Compound; Functional; Remark; Upper-limit estimate of log10(k_∞ / s⁻¹) at T = 200 °C; Upper-limit estimate of log10(k_∞ / s⁻¹) at T = 300 °C; Upper-limit estimate of log10(k_∞ / s⁻¹) at T = 400 °C
gas-phase reaction [Zn(OSiMe3)2]2 → 2 Zn(OSiMe3)2; a collision-limit estimate on PBE0-D3(BJ); not checked against measurements; 3.4; 6.7; 9.0
the gas-phase reaction [CdBr2]2 → 2 CdBr2; a collision-limit estimate on CCSD(T)//PBE0-D3(BJ); not checked against measurements; 6.7; 8.4; 9.6